{"formula": "ScPdZn2", "sg": "Cmcm", "xc": "DFT-r2SCAN", "reflectance (λ = 450 nm) [%]": 55, "reflectance (λ = 550 nm) [%]": 59, "reflectance (λ = 633 nm) [%]": 57, "reflectance (λ = 650 nm) [%]": 59}
{"formula": "Ca2Rh3IrP4", "sg": "P-4m2", "xc": "DFT-r2SCAN", "reflectance (λ = 450 nm) [%]": 41, "reflectance (λ = 550 nm) [%]": 49, "reflectance (λ = 633 nm) [%]": 53, "reflectance (λ = 650 nm) [%]": 53}
{"formula": "Cu2PdSiTe4", "sg": "I-42m", "xc": "r2SCAN+rVV10", "reflectance (λ = 450 nm) [%]": 28, "reflectance (λ = 550 nm) [%]": 24, "reflectance (λ = 633 nm) [%]": 27, "reflectance (λ = 650 nm) [%]": 29}
{"formula": "La2NiPt4Ga3", "sg": "P-4m2", "xc": "DFT-r2SCAN", "reflectance (λ = 450 nm) [%]": 45, "reflectance (λ = 550 nm) [%]": 55, "reflectance (λ = 633 nm) [%]": 61, "reflectance (λ = 650 nm) [%]": 63}
{"formula": "MgAuZn2", "sg": "I-4m2", "xc": "DFT-r2SCAN", "reflectance (λ = 450 nm) [%]": 78, "reflectance (λ = 550 nm) [%]": 81, "reflectance (λ = 633 nm) [%]": 79, "reflectance (λ = 650 nm) [%]": 79}
{"formula": "beta1-Cu3Al", "sg": "Fm-3m", "xc": "DFT-r2SCAN", "reflectance (λ = 450 nm) [%]": 35, "reflectance (λ = 550 nm) [%]": 89, "reflectance (λ = 633 nm) [%]": 95, "reflectance (λ = 650 nm) [%]": 95}
{"formula": "Zr3Rh2Pd", "sg": "P4/mmm", "xc": "DFT-r2SCAN", "reflectance (λ = 450 nm) [%]": 30, "reflectance (λ = 550 nm) [%]": 44, "reflectance (λ = 633 nm) [%]": 60, "reflectance (λ = 650 nm) [%]": 61}
{"formula": "Ca3PtIn3Sn2", "sg": "P-62m", "xc": "DFT-r2SCAN", "reflectance (λ = 450 nm) [%]": 50, "reflectance (λ = 550 nm) [%]": 61, "reflectance (λ = 633 nm) [%]": 60, "reflectance (λ = 650 nm) [%]": 59}